DFT results

Mo2FeB2 (space group P4/mbm), Al substituting for B, 1 in 12 by PBEsol => substitution energy 2.74 eV